compound, symmetry, system, experimental value, theory, remark, electron affinity [eV]
RbVCl6, C2/m, "(010) surface, 6.9 Å film", -, r2SCAN meta-GGA, -, 6.29
Ga2Si2O7 (110) surface, "C2/m, #12", film 4.8 angstroms in thickness, -, r²SCAN+D4, -, 4.38
La2Se3, P21/m, "(010) surface, 10.6 Å film", -, r2SCAN meta-GGA, -, 4.04
Cd5STe4 (100) surface, "Imm2, #44", film 4.5 angstroms in thickness, -, r2SCAN meta-GGA, -, 3.33
InAl4P4As, Imm2, "(010) surface, 7.9 Å film", -, HSE06 hybrid DFT, -, 4.08
ZrTiAs2Te2 (100) surface, "Imm2, #44", film 3.6 angstroms in thickness, -, DFT-LDA, -, 4.47
BaLaCuS3 (010) surface, "P21/m, #11", film 4.1 angstroms in thickness, -, DFT (PBEsol), -, 2.44
GaAlP2 (100) surface, "C2/m, #12", film 6.4 angstroms in thickness, -, DFT (PBEsol), -, 3.32
Sb2SSeI2, "Pm, #6", "2D sheet, thickness of 3 layers", -, HSE06+D3(BJ), doubtful, 4.42
In2AlAs3 (110) surface, "C2221, #20", film 11.3 angstroms in thickness, -, HSE06 hybrid DFT, -, 3.55
MgCdTe2 (110) surface, "Pmn21, #31", film 11.9 angstroms in thickness, -, DFT (PBEsol), -, 3.78
NaCuZrTe3, Pnma, "(001) surface, 5.4 Å film", -, HSE06 hybrid DFT, -, 3.94
Pt3TeS4Se, -, 2D sheet, -, MS0, doubtful, 3.84
AuBiO2, -, "(001)-oriented film, ca. 12 Å thick, in the ordered crystal's own setting, outermost Bi sites occupied by Sb", -, MGGAC, -, 3.79
copper(III) fluoride, -, "neutral vacant Cu site (Va(Cu)) in a sheet, periodic cell with 32 atoms", -, r2SCAN meta-GGA, -, 9.17
Sn3GeS4Se4, -, "neutral S on the Se site (S(Se)) (site 3 of 4) in a sheet, periodic cell with 36 atoms", -, HISS, -, 5.29
GaI2, C2, "(100) surface, 8.2 Å film", -, rMS-RPBEl, -, 3.48
MgCu2Se2 (11-20) surface, "R-3m, #166", film 11.7 angstroms in thickness, -, MVS, -, 3.72
Zn5SSe2Te2 (100) surface, "I-4m2, #119", film 6.1 angstroms in thickness, -, DFT (PBEsol), -, 3.76
InGa2Al2P5 (010) surface, "Cm, #8", film 7.8 angstroms in thickness, -, HSE06 hybrid DFT, -, 3.94
ThPo2Br2 (001) surface, "C2/m, #12", film 6.7 angstroms in thickness, -, BEEF-vdW, -, 4.36
CuInS2, Pnma, "(100) surface, 12.8 Å film", "CuInS2 (chalcopyrite, I-42d): electron affinity 4.04 eV", r²SCAN+D3(BJ), -, 4.76
SrH2PbO2Br2 (010) surface, "Cm, #8", film 10.1 angstroms in thickness, -, sX-LDA, -, 2.36
MgAg2GeSe4 (100) surface, "I-4, #82", film 8.9 angstroms in thickness, -, DFT-LDA, -, 4.85
Sn4GeTe5 (100) surface, "I4, #79", film 14.7 angstroms in thickness, -, HSEsol, "doubtful: the k-mesh, or the interpolation on it, may be too coarse", 3.68
trirutile nickel tantalate (100) surface, -, film 9.5 angstroms in thickness, -, r2SCAN meta-GGA, -, 5.39
SrAuP, P213, "(001) surface, 13.1 Å film", -, rev-vdW-DF2, -, 3.84
silver antimony sulfide (010) surface, "P2/c, #13", film 11.4 angstroms in thickness, -, HSE12, -, 3.41
InBiTe (010) surface, "Pnma, #62", film 8.9 angstroms in thickness, -, HSE06 hybrid DFT, -, 4.21
KHgSe, -, "(001)-oriented film, ca. 7 Å thick, in the ordered crystal's own setting, outermost K sites occupied by Tl", -, r2SCAN meta-GGA, -, 3.67
Al2PAs, R-3m, "(11-20) surface, 7.2 Å film", -, r²SCAN+D4, -, 4.80
LaYSc2O6 (110) surface, "Pmn21, #31", film 9.3 angstroms in thickness, -, DFT (PBEsol), -, 1.51